Simulation summary

Crystal	Space group	System	Functional	Remark	Result	experimental value
Sb₂AsS₂	No. 12	ε_biax = +1.5% in the (001) plane	HSE06+D3	-	theoretical minimum vertical band gap 0.757 eV; strain energy 2.333 meV per atom; mean biaxial stress (tension positive) 1.051 GPa	-
Ba₂CaSb₂	No. 164	-	PBEsol	-	volume 39.4 Å3/atom	-
TaRu₂Ni₃Al₄	No. 99	-	SevenNet-0 (machine-learned potential)	-	bulk modulus 194 GPa	-
NaCl-type SrO	-	-	PBEsol	-	effective mass of electrons 0.50 m_e	electron mass 0.77 m_e (polaron, Hall mobility)
Ga₂In₅As₂Sb₅	No. 160	at p = 1 GPa	PBEsol	-	volume 30.5 Å3/atom	-
SbN2F5	Immm	-	HSE06+D3	doubtful: two programs disagree under rev-vdW-DF2	volume 17.5 Å3/atom	-
Na₂CdSiS₄	No. 121	-	PET-MAD-S 1.6 (machine-learned potential)	-	Hill shear modulus 8.82 GPa; VRH-averaged elastic modulus E 24.71 GPa; elastic constant C11 52.62 GPa; elastic constant C12 42.64 GPa; elastic constant C13 29.71 GPa; elastic constant C33 66.21 GPa	-
WHf₂O₆	No. 5	-	PBEsol	-	crystallographic density Dx 5.240 g/cm3; mean nearest-neighbor separation 1.893 Å; cell length a 10.62 Å; unit-cell edge length b 5.381 Å; cell parameter along the c axis 7.063 Å; ∠(a, c) of the conventional cell 90.28 °	-
Fe2Ni	P-3m1	-3% biaxial strain in the (11-20) plane, other dimensions held	PBEsol	doubtful	net spin moment 1.61 Bohr magnetons per atom	-
Ag₂CuInS₄	No. 39	-	vdW-DF-cx	doubtful: it includes the strain energy of another functional's geometry	formation enthalpy -0.27 eV per atom	-
Mg2Zn5Se2Te5	R3m	-	r2SCAN	-	theoretical energy band gap 1.06 eV	-
Li14Mn2O9	P-3	+2% biaxial strain in the (0001) plane	PBEsol+DMFT	-	theoretical energy band gap 4.31 eV	-